First-principles data

orthorhombic CaLuAlSi2 (calcium lutetium aluminum silicide) (Pnma, #62) by r²SCAN -> formation energy -0.58 eV per atom
arsenopyrite-type OsAsS by HSE06 -> formation energy -0.49 eV per atom
tetragonal intermetallic CaAu4Zn2 (I4/mmm, #139) by r²SCAN -> phonon-limited resistivity at 300 K along the most conductive direction (r2SCAN) 17.48 μΩ cm, resistivity anisotropy ρ_max/ρ_min (r2SCAN) 1.00, electrical resistivity due to phonon scattering at 77 K, calculated with Ziman's formula and the r2SCAN functional 3.86 μΩ cm, phonon-limited (1/ρ)(dρ/dT) at T = 300 K from r2SCAN 0.342 % per K, Drude momentum relaxation time at T = 300 K calculated with r²SCAN 8.3 fs, plasma energy ħω_p (r2SCAN) 5.81 eV
hexagonal NaCr3Te3 (sodium chromium telluride) (P6_3/m, #176) by r²SCAN -> shear modulus of elasticity 13 GPa, Young's modulus 33 GPa
K14Cu30Au15 (P4/mmm), wavelength: 633, thickness: 10 by r²SCAN -> polarization contrast in reflectance at 633 nm 1 points, CIELAB a* − b* 7.0
tetragonal intermetallic Sc2Ti2MoIn (P4/mmm, #123), (001) slab by PBEsol -> E_surf 1.36 J/m²
hexagonal intermetallic RuPt (P-6m2, #187) by PBEsol -> mean atomic volume 14.2 Å³ per atom
orthorhombic BaLaCuTe3 (barium lanthanum copper telluride) (Pnma, #62), temperature: 300 by r²SCAN -> c-axis lattice thermal conductivity at 300 K from the Boltzmann transport equation with r2SCAN 0.85 W/(m·K)